Simulation summary

Q: What does scalar-relativistic r²SCAN give for an isolated Mg⁰–V⁰ atom pair (for the lowest-energy unrestricted determinant found) (remark: spin-contaminated, so the true ground state's may differ)?
A: The 2M_S at R = 1.5 Å is 5, the 2M_S at R = 1.6 Å is 5, the 2M_S at R = 1.8 Å is 5 and the 2M_S at R = 2 Å is 5.

Q: What does scalar-relativistic CCSD(T) give for a single gas-phase pair of neutral Xe atoms (for the lowest-energy unrestricted determinant found) (remark: unlike r2SCAN's)?
A: The 2M_S at R = 0.9 Å is 0.00, the 2M_S at R = 1.5 Å is 0.00 and the 2M_S at R = 1.6 Å is 0.00.

Task: estimate the scalar-relativistic r²SCAN result for an isolated pair of neutral Ni and I atoms (lowest electronic state found, spin-unrestricted).
Answer: 2M_S at R = 0.8 Å 1, 2M_S at R = 0.9 Å 1, 2M_S at R = 1 Å 1, 2M_S at R = 1.1 Å 1, 2M_S at R = 1.2 Å 1 and 2M_S at R = 1.3 Å 1

Q: What does scalar-relativistic CCSD(T) give for an isolated P⁰–Tl⁰ atom pair (for the lowest-energy unrestricted determinant found) (remark: unlike r2SCAN's)?
A: The 2M_S at R = 0.5 Å is 0.00, the 2M_S at R = 0.6 Å is 2 and the 2M_S at R = 2 Å is 0.00.

Q: What does scalar-relativistic CCSD(T) give for an isolated Ni⁰–Zn⁰ atom pair (for the lowest-energy unrestricted determinant found) (remark: unlike r2SCAN's)?
A: The 2M_S at R = 0.8 Å is 4.

Task: estimate the scalar-relativistic LDA result for an isolated pair of neutral Mg and Bi atoms (lowest electronic state found, spin-unrestricted) (remark: unlike r2SCAN's).
Answer: 2M_S at R = 2.6 Å 1

Q: What does scalar-relativistic r²SCAN give for an isolated Be⁰–Mg⁰ atom pair (for the lowest-energy unrestricted determinant found)?
A: The 2M_S at R = 1.3 Å is 2, the 2M_S at R = 1.4 Å is 2, the 2M_S at R = 1.5 Å is 2, the 2M_S at R = 1.6 Å is 2, the 2M_S at R = 1.8 Å is 2 and the 2M_S at R = 2 Å is 2.

Q: What does scalar-relativistic Hartree-Fock give for an isolated pair of neutral Cs and Ta atoms (lowest electronic state found, spin-unrestricted) (remark: unlike r2SCAN's)?
A: The 2M_S at R = 0.45 Å is 2, the 2M_S at R = 0.6 Å is 2, the 2M_S at R = 2 Å is 6, the 2M_S at R = 2.6 Å is 6 and the 2M_S at R = 2.8 Å is 6.